Simulation summary

Crystal; Space group; System; Functional; q_Bader(Al) for one atom 3.1 Å from the defect center [e]; Mean Bader charge on 2 O atoms at 3.4 Å from the defect centre [e]; q_Bader(O) for one atom 3.5 Å from the defect center [e]; q_Bader(O) for one atom 3.7 Å from the defect center [e]; q_Bader(O) for one atom 3.8 Å from the defect center [e]; q_Bader(O) for one atom 3.9 Å from the defect center [e]
α-Al2O3; R-3c; Cl on O's site next to Y on Al's site, charge +1; r2SCAN meta-GGA; 2.49; -1.67; -1.66; -1.67; -1.67; -1.67